Relaxed structures from a DFT study of SiHI2 adsorbed on Ni/Si-terminated NiSi(111) precovered with 2.6 PF3 per nm²

They can include metastable forms and reference structures, such as a clean host or a free molecule. Learned potentials proposed many of the starting structures, and made any amorphous part.

A slab (F9HI2Ni42P3Si49), relaxed in rev-vdW-DF2 with the first 51 atoms held:
106
Lattice="12.2077 0 0 -3.6401 9.4845 0 0 0 25" pbc="T T F"
Si 10.925 0.632 6
Si 5.643 3.794 6
Si 0.36 6.955 6
Ni 10.224 2.833 6.214
Ni 4.942 5.995 6.214
Ni -0.341 9.156 6.214
Si 5.426 0.475 6.349
Si 0.144 3.637 6.349
Si 7.069 6.798 6.349
Si 1.746 1.488 6.425
Si 8.671 4.65 6.425
Si 3.389 7.811 6.425
Ni 3.874 2.291 6.56
Ni -1.409 5.453 6.56
Ni 5.516 8.614 6.56
Si 8.455 1.331 6.774
Si 3.172 4.492 6.774
Si -2.11 7.654 6.774
Ni 6.365 2.25 7.511
Ni 1.083 5.412 7.511
Ni 8.008 8.573 7.511
Ni -0.119 1.743 7.78
Ni 6.806 4.905 7.78
Ni 1.523 8.066 7.78
Si 9.998 2.662 8.517
Si 4.716 5.824 8.517
Si -0.567 8.985 8.517
Ni 2.372 1.702 8.731
Ni 9.297 4.863 8.731
Ni 4.015 8.025 8.731
Si 6.102 0.357 8.942
Si 4.499 2.505 8.866
Si 0.82 3.518 8.942
Si -0.783 5.667 8.866
Si 7.745 6.68 8.942
Si 6.142 8.828 8.866
Ni 8.229 1.16 9.077
Ni 2.947 4.321 9.077
Ni -2.336 7.483 9.077
Si 0.603 0.2 9.291
Si 7.528 3.361 9.291
Si 2.246 6.522 9.291
Ni 10.721 1.119 10.028
Ni 5.438 4.28 10.028
Ni 0.156 7.441 10.028
Ni 4.236 0.612 10.296
Ni -1.046 3.773 10.296
Ni 5.879 6.934 10.296
Si 2.147 1.531 11.033
Si 9.072 4.692 11.033
Si 3.789 7.854 11.033
Ni 6.703 0.58 11.239
Ni 1.437 3.727 11.235
Ni 8.37 6.885 11.228
Si 8.857 1.371 11.379
Si 5.161 2.399 11.408
Si 3.583 4.541 11.387
Si -0.091 5.543 11.445
Si -1.694 7.694 11.398
Si 6.824 8.704 11.415
Ni 0.39 0.009 11.574
Ni 7.305 3.166 11.565
Ni 2.046 6.344 11.619
Si 1.325 8.541 11.835
Si -0.321 2.222 11.865
Si 6.61 5.391 11.864
Ni 9.799 3.149 12.571
Ni 4.511 6.316 12.592
Ni -0.815 9.48 12.585
Ni 3.268 2.64 12.762
Ni -1.988 5.792 12.79
Ni 4.926 8.944 12.753
Si 6.592 0.318 13.621
Ni 5.75 2.524 13.638
Si 1.269 3.484 13.614
Si 8.224 6.661 13.603
Ni 7.374 8.853 13.63
Ni 0.446 5.719 13.685
Si 0.922 0.075 13.943
Si 9.44 1.216 13.94
Si 7.872 3.223 13.88
Si 4.239 4.34 13.952
Si 2.629 6.138 14.025
Si -1.12 7.558 14
Si 4.144 1.051 14.119
Ni 1.073 8.312 14.123
Ni -0.567 1.928 14.214
Si -1.137 4.227 14.242
Ni 6.427 5.101 14.214
Si 5.782 7.387 14.209
H 1.059 8.449 15.738
Si 2.361 7.454 15.918
P 11.413 1.936 16.309
P 6.518 5.101 16.319
P 3.482 1.436 16.363
F 3.053 2.884 16.772
I 4.173 8.905 16.916
F 10.104 2.504 17
F 6.946 3.762 17.045
F 11.449 0.547 17.064
F 7.51 6.08 17.062
F 2.448 0.574 17.173
F 0.255 2.695 17.219
F 5.227 5.387 17.19
F 4.726 1.265 17.302
I 1.36 6.145 17.785

A slab (F9HI2Ni42P3Si49), relaxed in rev-vdW-DF2 with the first 51 atoms held:
106
Lattice="12.2077 0 0 -3.6401 9.4845 0 0 0 25" pbc="T T F"
Si 10.925 0.632 6
Si 5.643 3.794 6
Si 0.36 6.955 6
Ni 10.224 2.833 6.214
Ni 4.942 5.995 6.214
Ni -0.341 9.156 6.214
Si 5.426 0.475 6.349
Si 0.144 3.637 6.349
Si 7.069 6.798 6.349
Si 1.746 1.488 6.425
Si 8.671 4.65 6.425
Si 3.389 7.811 6.425
Ni 3.874 2.291 6.56
Ni -1.409 5.453 6.56
Ni 5.516 8.614 6.56
Si 8.455 1.331 6.774
Si 3.172 4.492 6.774
Si -2.11 7.654 6.774
Ni 6.365 2.25 7.511
Ni 1.083 5.412 7.511
Ni 8.008 8.573 7.511
Ni -0.119 1.743 7.78
Ni 6.806 4.905 7.78
Ni 1.523 8.066 7.78
Si 9.998 2.662 8.517
Si 4.716 5.824 8.517
Si -0.567 8.985 8.517
Ni 2.372 1.702 8.731
Ni 9.297 4.863 8.731
Ni 4.015 8.025 8.731
Si 6.102 0.357 8.942
Si 4.499 2.505 8.866
Si 0.82 3.518 8.942
Si -0.783 5.667 8.866
Si 7.745 6.68 8.942
Si 6.142 8.828 8.866
Ni 8.229 1.16 9.077
Ni 2.947 4.321 9.077
Ni -2.336 7.483 9.077
Si 0.603 0.2 9.291
Si 7.528 3.361 9.291
Si 2.246 6.522 9.291
Ni 10.721 1.119 10.028
Ni 5.438 4.28 10.028
Ni 0.156 7.441 10.028
Ni 4.236 0.612 10.296
Ni -1.046 3.773 10.296
Ni 5.879 6.934 10.296
Si 2.147 1.531 11.033
Si 9.072 4.692 11.033
Si 3.789 7.854 11.033
Ni 6.717 0.575 11.223
Ni 8.376 6.884 11.23
Ni 1.416 3.715 11.26
Si 8.868 1.361 11.381
Si 5.169 2.383 11.428
Si 3.571 4.479 11.405
Si -0.12 5.552 11.409
Si -1.701 7.708 11.408
Si 6.824 8.699 11.428
Ni 0.365 0.006 11.527
Ni 7.312 3.155 11.562
Ni 2.041 6.313 11.56
Si -0.348 2.217 11.867
Si 6.639 5.38 11.855
Si 1.36 8.543 11.901
Ni 4.548 6.27 12.527
Ni 9.775 3.147 12.587
Ni -0.825 9.469 12.576
Ni 3.292 2.557 12.826
Ni -1.967 5.847 12.826
Ni 4.947 8.924 12.769
Si 6.63 0.318 13.593
Si 1.289 3.413 13.645
Ni 0.508 5.655 13.606
Si 8.244 6.635 13.615
Ni 5.713 2.45 13.672
Ni 7.422 8.866 13.652
Si 0.912 0.355 13.77
Si 9.422 1.205 13.943
Si 7.827 3.182 13.894
Si 2.655 6.166 13.869
Si 4.228 4.316 13.958
Si -0.843 7.564 14
Si 5.863 7.329 14.122
Si 4.186 0.836 14.208
Si -1.118 4.263 14.183
Ni 6.419 5.057 14.211
Ni -0.641 2.006 14.253
Ni 1.442 8.12 14.304
Si -1.858 8.056 16.065
P 2.262 7.881 16.246
P 11.271 2.129 16.343
P 6.423 5.093 16.313
F 3.823 8.17 16.386
H 8.915 8.277 16.389
I 2.762 0.884 16.755
F 9.906 2.703 16.906
F 2.252 6.483 16.983
F 6.792 3.762 17.078
F 5.103 5.428 17.115
F 7.395 6.069 17.085
F 11.289 0.803 17.203
F 0.035 2.987 17.248
F 1.838 8.767 17.49
I -1.192 6.287 17.686

A slab (F9HI2Ni42P3Si49), relaxed in rev-vdW-DF2 with the first 51 atoms held:
106
Lattice="12.2077 0 0 -3.6401 9.4845 0 0 0 25" pbc="T T F"
Si 10.925 0.632 6
Si 5.643 3.794 6
Si 0.36 6.955 6
Ni 10.224 2.833 6.214
Ni 4.942 5.995 6.214
Ni -0.341 9.156 6.214
Si 5.426 0.475 6.349
Si 0.144 3.637 6.349
Si 7.069 6.798 6.349
Si 1.746 1.488 6.425
Si 8.671 4.65 6.425
Si 3.389 7.811 6.425
Ni 3.874 2.291 6.56
Ni -1.409 5.453 6.56
Ni 5.516 8.614 6.56
Si 8.455 1.331 6.774
Si 3.172 4.492 6.774
Si -2.11 7.654 6.774
Ni 6.365 2.25 7.511
Ni 1.083 5.412 7.511
Ni 8.008 8.573 7.511
Ni -0.119 1.743 7.78
Ni 6.806 4.905 7.78
Ni 1.523 8.066 7.78
Si 9.998 2.662 8.517
Si 4.716 5.824 8.517
Si -0.567 8.985 8.517
Ni 2.372 1.702 8.731
Ni 9.297 4.863 8.731
Ni 4.015 8.025 8.731
Si 6.102 0.357 8.942
Si 4.499 2.505 8.866
Si 0.82 3.518 8.942
Si -0.783 5.667 8.866
Si 7.745 6.68 8.942
Si 6.142 8.828 8.866
Ni 8.229 1.16 9.077
Ni 2.947 4.321 9.077
Ni -2.336 7.483 9.077
Si 0.603 0.2 9.291
Si 7.528 3.361 9.291
Si 2.246 6.522 9.291
Ni 10.721 1.119 10.028
Ni 5.438 4.28 10.028
Ni 0.156 7.441 10.028
Ni 4.236 0.612 10.296
Ni -1.046 3.773 10.296
Ni 5.879 6.934 10.296
Si 2.147 1.531 11.033
Si 9.072 4.692 11.033
Si 3.789 7.854 11.033
Ni 6.717 0.575 11.223
Ni 8.376 6.884 11.23
Ni 1.416 3.715 11.26
Si 8.868 1.361 11.381
Si 5.169 2.383 11.428
Si 3.571 4.48 11.405
Si -0.12 5.552 11.409
Si -1.701 7.708 11.408
Si 6.824 8.699 11.429
Ni 0.365 0.006 11.527
Ni 7.312 3.155 11.562
Ni 2.041 6.313 11.56
Si -0.348 2.217 11.867
Si 6.638 5.38 11.854
Si 1.36 8.542 11.9
Ni 4.548 6.271 12.528
Ni 9.775 3.148 12.587
Ni -0.824 9.469 12.575
Ni 3.291 2.558 12.826
Ni -1.968 5.846 12.826
Ni 4.947 8.924 12.77
Si 6.629 0.318 13.594
Si 1.288 3.414 13.645
Ni 0.507 5.656 13.605
Si 8.243 6.635 13.614
Ni 5.712 2.451 13.672
Ni 7.422 8.867 13.653
Si 0.912 0.358 13.769
Si 9.421 1.205 13.943
Si 7.826 3.183 13.894
Si 2.654 6.17 13.869
Si 4.225 4.316 13.959
Si -0.846 7.564 13.999
Si 5.862 7.33 14.123
Si 4.184 0.838 14.208
Si -1.119 4.265 14.184
Ni 6.417 5.057 14.21
Ni -0.642 2.007 14.253
Ni 1.438 8.123 14.303
Si -1.861 8.056 16.063
P 2.255 7.883 16.247
P 11.266 2.132 16.343
P 6.417 5.09 16.311
F 3.814 8.182 16.389
H 8.912 8.275 16.391
I 2.758 0.884 16.753
F 9.902 2.711 16.902
F 2.254 6.481 16.977
F 6.765 3.753 17.075
F 5.101 5.445 17.112
F 7.402 6.051 17.086
F 11.278 0.807 17.204
F 0.03 2.989 17.249
F 1.823 8.759 17.494
I -1.188 6.287 17.684

A slab (F9HI2Ni42P3Si49), relaxed in rev-vdW-DF2 with the first 51 atoms held:
106
Lattice="12.2077 0 0 -3.6401 9.4845 0 0 0 25" pbc="T T F"
Si 10.925 0.632 6
Si 5.643 3.794 6
Si 0.36 6.955 6
Ni 10.224 2.833 6.214
Ni 4.942 5.995 6.214
Ni -0.341 9.156 6.214
Si 5.426 0.475 6.349
Si 0.144 3.637 6.349
Si 7.069 6.798 6.349
Si 1.746 1.488 6.425
Si 8.671 4.65 6.425
Si 3.389 7.811 6.425
Ni 3.874 2.291 6.56
Ni -1.409 5.453 6.56
Ni 5.516 8.614 6.56
Si 8.455 1.331 6.774
Si 3.172 4.492 6.774
Si -2.11 7.654 6.774
Ni 6.365 2.25 7.511
Ni 1.083 5.412 7.511
Ni 8.008 8.573 7.511
Ni -0.119 1.743 7.78
Ni 6.806 4.905 7.78
Ni 1.523 8.066 7.78
Si 9.998 2.662 8.517
Si 4.716 5.824 8.517
Si -0.567 8.985 8.517
Ni 2.372 1.702 8.731
Ni 9.297 4.863 8.731
Ni 4.015 8.025 8.731
Si 6.102 0.357 8.942
Si 4.499 2.505 8.866
Si 0.82 3.518 8.942
Si -0.783 5.667 8.866
Si 7.745 6.68 8.942
Si 6.142 8.828 8.866
Ni 8.229 1.16 9.077
Ni 2.947 4.321 9.077
Ni -2.336 7.483 9.077
Si 0.603 0.2 9.291
Si 7.528 3.361 9.291
Si 2.246 6.522 9.291
Ni 10.721 1.119 10.028
Ni 5.438 4.28 10.028
Ni 0.156 7.441 10.028
Ni 4.236 0.612 10.296
Ni -1.046 3.773 10.296
Ni 5.879 6.934 10.296
Si 2.147 1.531 11.033
Si 9.072 4.692 11.033
Si 3.789 7.854 11.033
Ni 6.704 0.549 11.248
Ni 1.45 3.731 11.223
Ni 8.338 6.889 11.247
Si 8.856 1.365 11.391
Si 5.15 2.388 11.43
Si 3.597 4.568 11.416
Si -0.115 5.543 11.436
Si -1.717 7.691 11.374
Si 6.786 8.713 11.429
Ni 7.293 3.143 11.52
Ni 0.367 0.001 11.559
Ni 2.026 6.336 11.571
Si -0.306 2.228 11.865
Si 6.598 5.366 11.87
Si 1.309 8.539 11.881
Ni 9.806 3.16 12.558
Ni 4.501 6.347 12.649
Ni -0.786 9.476 12.575
Ni 3.277 2.663 12.806
Ni -2.03 5.794 12.803
Ni 4.904 8.978 12.81
Ni 5.716 2.552 13.642
Si 1.305 3.542 13.594
Ni 0.449 5.729 13.645
Si 8.162 6.684 13.613
Ni 7.346 8.871 13.637
Si 6.552 0.313 13.662
Si 7.842 3.168 13.768
Si 0.895 0.073 13.867
Si 2.559 6.469 13.937
Si -1.16 7.561 13.914
Si 9.474 1.236 13.993
Si 4.201 4.434 14.013
Si 4.154 1.072 14.2
Ni -0.514 1.957 14.226
Si -1.102 4.214 14.175
Ni 6.465 5.104 14.233
Si 5.727 7.415 14.332
Ni 1.028 8.28 14.255
P 7.054 4.686 16.228
P -0.197 1.978 16.311
P 0.503 8.303 16.315
F 8.537 4.125 16.429
Si 5.291 7.907 16.605
F 1.208 2.497 16.823
F -0.859 8.984 16.767
I 8.075 0.726 16.97
F 6.301 3.538 17.014
F 0.277 6.915 17.036
F -0.227 0.611 17.1
F 11.113 2.818 17.303
F 7.175 5.718 17.425
F 1.405 8.98 17.419
H 6.5 7.945 17.465
I 3.725 6.255 17.615

A slab (F9HI2Ni42P3Si49), relaxed in rev-vdW-DF2 with the first 51 atoms held:
106
Lattice="12.2077 0 0 -3.6401 9.4845 0 0 0 25" pbc="T T F"
Si 10.925 0.632 6
Si 5.643 3.794 6
Si 0.36 6.955 6
Ni 10.224 2.833 6.214
Ni 4.942 5.995 6.214
Ni -0.341 9.156 6.214
Si 5.426 0.475 6.349
Si 0.144 3.637 6.349
Si 7.069 6.798 6.349
Si 1.746 1.488 6.425
Si 8.671 4.65 6.425
Si 3.389 7.811 6.425
Ni 3.874 2.291 6.56
Ni -1.409 5.453 6.56
Ni 5.516 8.614 6.56
Si 8.455 1.331 6.774
Si 3.172 4.492 6.774
Si -2.11 7.654 6.774
Ni 6.365 2.25 7.511
Ni 1.083 5.412 7.511
Ni 8.008 8.573 7.511
Ni -0.119 1.743 7.78
Ni 6.806 4.905 7.78
Ni 1.523 8.066 7.78
Si 9.998 2.662 8.517
Si 4.716 5.824 8.517
Si -0.567 8.985 8.517
Ni 2.372 1.702 8.731
Ni 9.297 4.863 8.731
Ni 4.015 8.025 8.731
Si 6.102 0.357 8.942
Si 4.499 2.505 8.866
Si 0.82 3.518 8.942
Si -0.783 5.667 8.866
Si 7.745 6.68 8.942
Si 6.142 8.828 8.866
Ni 8.229 1.16 9.077
Ni 2.947 4.321 9.077
Ni -2.336 7.483 9.077
Si 0.603 0.2 9.291
Si 7.528 3.361 9.291
Si 2.246 6.522 9.291
Ni 10.721 1.119 10.028
Ni 5.438 4.28 10.028
Ni 0.156 7.441 10.028
Ni 4.236 0.612 10.296
Ni -1.046 3.773 10.296
Ni 5.879 6.934 10.296
Si 2.147 1.531 11.033
Si 9.072 4.692 11.033
Si 3.789 7.854 11.033
Ni 8.356 6.9 11.242
Ni 6.687 0.545 11.294
Ni 1.426 3.734 11.32
Si 8.852 1.347 11.381
Si 5.192 2.396 11.355
Si 3.589 4.552 11.439
Si -0.096 5.548 11.45
Si -1.693 7.698 11.388
Si 6.808 8.711 11.415
Ni 7.327 3.147 11.539
Ni 0.393 0.002 11.572
Ni 2.038 6.333 11.558
Si -0.338 2.202 11.848
Si 6.635 5.381 11.865
Si 1.278 8.525 11.877
Ni 9.806 3.144 12.546
Ni 4.533 6.34 12.638
Ni -0.794 9.476 12.63
Ni 3.339 2.577 12.693
Ni -1.994 5.784 12.803
Ni 4.912 8.947 12.787
Ni 5.775 2.508 13.561
Si 8.201 6.663 13.615
Ni 7.357 8.842 13.621
Si 6.535 0.304 13.678
Si 1.316 3.25 13.683
Ni 0.581 5.633 13.67
Si 7.881 3.206 13.835
Si 2.595 6.861 13.792
Si 0.891 0.075 13.921
Si 9.437 1.217 13.941
Si 4.352 4.323 13.938
Si -1.171 7.554 13.933
Si -1.095 4.195 14.134
Ni -0.568 1.919 14.242
Ni 6.493 5.101 14.235
Si 4.104 1.172 14.321
Si 5.748 7.393 14.325
Ni 0.953 8.379 14.272
Si 2.401 4.841 15.111
P -0.689 1.981 16.348
P 6.772 4.864 16.325
P 0.582 8.032 16.346
H 2.307 4.907 16.593
I 4.959 8.104 16.628
I 3.633 2.013 16.679
F 7.386 3.495 16.825
F 0.55 6.529 16.837
F 7.799 5.824 17.044
F -0.806 8.423 16.994
F 10.141 2.282 17.059
F 11.912 0.689 17.156
F 0.184 3.024 17.151
F 5.601 4.927 17.378
F 1.543 8.576 17.471

A slab (F9Ni42P3Si48), relaxed in rev-vdW-DF2 with the first 51 atoms held:
102
Lattice="12.2077 0 0 -3.6401 9.4845 0 0 0 25" pbc="T T F"
Si 10.925 0.632 6
Si 5.643 3.794 6
Si 0.36 6.955 6
Ni 10.224 2.833 6.214
Ni 4.942 5.995 6.214
Ni -0.341 9.156 6.214
Si 5.426 0.475 6.349
Si 0.144 3.637 6.349
Si 7.069 6.798 6.349
Si 1.746 1.488 6.425
Si 8.671 4.65 6.425
Si 3.389 7.811 6.425
Ni 3.874 2.291 6.56
Ni -1.409 5.453 6.56
Ni 5.516 8.614 6.56
Si 8.455 1.331 6.774
Si 3.172 4.492 6.774
Si -2.11 7.654 6.774
Ni 6.365 2.25 7.511
Ni 1.083 5.412 7.511
Ni 8.008 8.573 7.511
Ni -0.119 1.743 7.78
Ni 6.806 4.905 7.78
Ni 1.523 8.066 7.78
Si 9.998 2.662 8.517
Si 4.716 5.824 8.517
Si -0.567 8.985 8.517
Ni 2.372 1.702 8.731
Ni 9.297 4.863 8.731
Ni 4.015 8.025 8.731
Si 6.102 0.357 8.942
Si 4.499 2.505 8.866
Si 0.82 3.518 8.942
Si -0.783 5.667 8.866
Si 7.745 6.68 8.942
Si 6.142 8.828 8.866
Ni 8.229 1.16 9.077
Ni 2.947 4.321 9.077
Ni -2.336 7.483 9.077
Si 0.603 0.2 9.291
Si 7.528 3.361 9.291
Si 2.246 6.522 9.291
Ni 10.721 1.119 10.028
Ni 5.438 4.28 10.028
Ni 0.156 7.441 10.028
Ni 4.236 0.612 10.296
Ni -1.046 3.773 10.296
Ni 5.879 6.934 10.296
Si 2.147 1.531 11.033
Si 9.072 4.692 11.033
Si 3.789 7.854 11.033
Ni 6.72 0.561 11.216
Ni 1.437 3.722 11.216
Ni 8.362 6.884 11.216
Si 8.864 1.376 11.392
Si 5.164 2.378 11.444
Si 3.582 4.537 11.392
Si -0.119 5.54 11.445
Si -1.701 7.699 11.392
Si 6.806 8.701 11.445
Ni 0.382 0.001 11.564
Ni 7.308 3.163 11.564
Ni 2.025 6.324 11.564
Si -0.322 2.221 11.856
Si 6.603 5.382 11.856
Si 1.32 8.544 11.856
Ni 2.864 0.001 12.582
Ni 9.79 3.163 12.582
Ni 4.507 6.324 12.582
Ni 3.263 2.652 12.797
Ni -2.02 5.813 12.797
Ni 4.905 8.975 12.797
Si 6.545 0.361 13.59
Si 1.262 3.522 13.59
Si 8.188 6.684 13.59
Ni 5.717 2.565 13.656
Ni 0.434 5.726 13.657
Ni 7.359 8.888 13.657
Si 0.922 0.08 13.902
Si 7.847 3.242 13.902
Si 2.564 6.404 13.902
Si 9.447 1.254 13.974
Si 4.164 4.416 13.974
Si -1.118 7.577 13.974
Si 4.132 1.089 14.245
Ni -0.538 1.957 14.196
Si -1.151 4.25 14.246
Ni 6.387 5.118 14.196
Si 5.774 7.411 14.246
Ni 1.104 8.28 14.196
P -0.477 2.001 16.305
P 6.444 5.162 16.305
P 1.162 8.328 16.305
F 0.652 2.849 17.014
F 7.572 6.008 17.016
F 2.288 9.178 17.015
F -0.245 0.641 17.071
F 6.672 3.802 17.071
F 1.394 6.969 17.074
F 10.501 2.51 17.159
F 5.214 5.673 17.156
F -0.07 8.836 17.155
